Simulation summary

SiO2 on Si0.75Ge0.25(001) strained to Si, Si atom (bonded to 1 Ge at 2.38 Å and 2 Si at 2.39 to 2.44 Å; 2.1 Å from the defect's centre; 3.7 Å into the Si0.75Ge0.25 from the interface) at a Si vacancy (charge 0; 4.8 Å into the Si0.75Ge0.25 from the interface) in a stack by HSE06 ΔSCF (remark: atoms' shifts narrowly missed their lab check; one small model of the interface; the alloy is an ordered stand-in; the frozen core made Si's shifts 12% too large in test molecules) → core-level Si 2p binding-energy shift (relative to the mean line inside the Si0.75Ge0.25 without the defect) 0.21 eV
alpha-quartz SiO2 (space group P3221), F on O's site next to F on O's site, charge 0, atom: Si with 1 F at 1.60 Å, 2 O at 1.62 to 1.63 Å and 1 Si at 2.33 Å, 1.1 Å from the defect by HSE06 ΔSCF on r2SCAN geometries (remark: such values missed their lab check; the frozen core may make Si's shifts 10 to 20% too large) → core-level Si 2p binding-energy shift (relative to the perfect crystal) -0.45 eV
4H-SiC with SiO2 films on its polar faces, Si atom (bonded to 4 C at 1.84 to 1.87 Å; bonded to the added C; 3.5 Å into the 4H-SiC from the interface at the C face (000-1) of 4H-SiC) at interstitial C (charge +2; 5.3 Å into the 4H-SiC from the interface at the C face (000-1) of 4H-SiC) in a stack by HSE06 ΔSCF (remark: atoms' shifts narrowly missed their lab check; one small model of the interface; the frozen core made Si's shifts 12% too large in test molecules) → core-level Si 2p binding-energy shift (relative to the same atom without the defect) 1.16 eV
4H-CSi, V(C)–F(C), 4H polytype, charge -1, on the C site with 4 Si at 1.89 Å, atom: Si with 2 C at 2.19 to 2.20 Å, 3 Si at 2.31 to 2.44 Å and 1 F at 2.58 Å, 1.0 Å from the defect by r2SCAN ΔSCF (remark: such values missed their lab check; the frozen core may make Si's shifts 10 to 20% too large) → core-level Si 2p binding-energy shift (relative to the same site in the perfect crystal) -1.48 eV, core-level Si 2p binding-energy shift (relative to the mean over Si's sites in the perfect crystal) -1.46 eV, initial-state part of the Si 2p shift (relative to the same site in the perfect crystal) -0.85 eV, final-state (screening) part of the Si 2p shift (relative to the same site in the perfect crystal) -0.63 eV
(001)Si/Si4O5N2 structure, Si atom (bonded to 2 O at 1.63 to 1.64 Å, 1 N at 1.72 Å and 1 Si at 2.52 Å; 1.4 Å from the defect's centre; 3.7 Å into the amorphous Si4O5N2 from the interface) at an O vacancy (charge 0; 4.8 Å into the amorphous Si4O5N2 from the interface) in a stack by r2SCAN ΔSCF on HSE06 geometries (remark: atoms' shifts narrowly missed their lab check; one small model of the interface; the frozen core made Si's shifts 12% too large in test molecules) → core-level Si 2p binding-energy shift (relative to the same atom without the defect) -0.66 eV
(111)Si/SiO2 structure, Si atom (bonded to 1 H at 1.71 Å and 4 Si at 2.35 to 2.54 Å; bonded to the added H; 3.6 Å into the Si from the interface) at interstitial H (charge -1; 3.0 Å into the Si from the interface) in a stack by HSE06 ΔSCF (remark: atoms' shifts narrowly missed their lab check; one small model of the interface; the frozen core made Si's shifts 12% too large in test molecules) → core-level Si 2p binding-energy shift (relative to the mean line inside the Si without the defect) -0.40 eV
orthorhombic Hf0.5Zr0.5O2(100) on amorphous SiO2, Si atom (bonded to 3 O at 1.60 to 1.64 Å and 1 Si at 2.42 Å; 1.3 Å from the defect's centre; 3.5 Å into the amorphous SiO2 from the interface) at an O vacancy (charge 0; 3.3 Å into the amorphous SiO2 from the interface) in a stack by PBEsol ΔSCF on HSE06 geometries (remark: atoms' shifts narrowly missed their lab check; one small model of the interface; the alloy is an ordered stand-in; the frozen core made Si's shifts 12% too large in test molecules) → core-level Si 2p binding-energy shift (relative to the same atom without the defect) -0.53 eV, initial-state part of the Si 2p shift (relative to the same atom without the defect) -0.09 eV, final-state (screening) part of the Si 2p shift (relative to the same atom without the defect) -0.44 eV
amorphous SiO2 layer between (001)-oriented TiN electrodes with an additional 1.7 oxygen atoms per square nanometre, Si atom (bonded to 3 O at 1.62 to 1.69 Å and 1 N at 1.74 Å; 2.3 Å into the amorphous SiO2 from the electrode's outer plane) in a stack by LAK ΔSCF on r2SCAN geometries (remark: atoms' shifts narrowly missed their lab check; one small model of the interface; the shift's zero is unsure by a few tenths of an eV; the frozen core made Si's shifts 12% too large in test molecules) → core-level Si 2p binding-energy shift (relative to the mean line 3 to 5.5 Å from the metal in the amorphous SiO2) -0.80 eV
sinoite (N2OSi2), N(O)–F(O), charge 0, atom: Si with 4 N at 1.62 to 1.79 Å, 1.6 Å from the defect by PBEsol ΔSCF on r2SCAN geometries (remark: such values missed their lab check; the frozen core may make Si's shifts 10 to 20% too large) → core-level Si 2p binding-energy shift (relative to the perfect crystal) -1.17 eV
(001)Si/Si3N4 structure, Si atom (bonded to 2 N at 1.65 to 1.77 Å and 2 Si at 2.38 to 2.40 Å; 1.6 Å from the defect's centre; 1.0 Å into the Si from the interface) at an N dangling bond (backed by two Si) (charge -1; 0.3 Å into the amorphous Si3N4 from the interface) in a stack by HSE06 ΔSCF (remark: atoms' shifts narrowly missed their lab check; one small model of the interface; the frozen core made Si's shifts 12% too large in test molecules) → core-level Si 2p binding-energy shift (relative to the same atom without the defect) -1.02 eV
diamond cubic Si, Zn(Si)–Sn(Si), charge 0, atom: Si with 1 Zn at 2.31 Å and 3 Si at 2.34 to 2.36 Å, 2.3 Å from the defect by HSE06 ΔSCF on r2SCAN geometries (remark: such values missed their lab check; one k-point can split like atoms by about 0.3 eV; the frozen core may make Si's shifts 10 to 20% too large) → core-level Si 2p binding-energy shift (relative to the perfect crystal) -0.67 eV
orthorhombic HfO2(100)/amorphous SiO2 stack, Si atom (bonded to 4 O at 1.58 to 1.62 Å; 6.0 Å from the defect's centre; 3.4 Å into the amorphous SiO2 from the interface) at interstitial O (charge 0; 6.2 Å into the amorphous SiO2 from the interface) in a stack by PBEsol ΔSCF on HSE06 geometries (remark: atoms' shifts narrowly missed their lab check; one small model of the interface; the frozen core made Si's shifts 12% too large in test molecules) → core-level Si 2p binding-energy shift (relative to the same atom without the defect) 0.00 eV, initial-state part of the Si 2p shift (relative to the same atom without the defect) 0.00 eV, final-state (screening) part of the Si 2p shift (relative to the same atom without the defect) 0.00 eV